DFT results

DFT (r2SCAN) run on AlTi3 [Pmmn, no. 59] finished: mean Bader charge (Ti) = 0.45 e, mean Bader charge (Al) = -1.34 e